formula	symmetry	functional	calculated energy band gap [eV]
intermetallic Cd3Y2Al3	P-6m2, #187	DFT-PBEsol	0.0